{"formula": "V4SiC2", "sg": "Cmcm", "xc": "DFT (r2SCAN)", "nearest-neighbour bond length d(V–C) [Å]": 2.00, "nearest-neighbour bond length d(V–Si) [Å]": 2.39}
{"formula": "Mo3Ge0.75Ga0.25", "sg": "Pm-3n", "case": "randomly mixed alloy", "xc": "DFT (r2SCAN)", "mean atomic volume [A^3/atom]": 15.0}
{"formula": "EuBi2O4Br (114) surface", "sg": "P4/mmm", "case": "terminated by BiO2 over EuBr, from the bulk band edges", "xc": "DFT (r2SCAN)", "ionization energy [eV]": 5.48}
{"formula": "K2SbF5 (potassium pentafluoroantimonate(III))", "sg": "Cmcm", "case": "(130) face, terminated by 2 F over KSb", "xc": "DFT (r2SCAN)", "outward shift δz of outer F atoms with respect to mid-slab [Å]": -0.23}